Simulation summary

Formula	Space group	Theory	Result
rhombohedral MgNbN2	R-3m	r2SCAN+SOC	near-Fermi-level density of states (DOS, window half-width ≈ 0.4 eV) 0.336 states/eV per atom
trigonal CsSnGaCl6	P312	N12-SX	calculated band gap 3.9 eV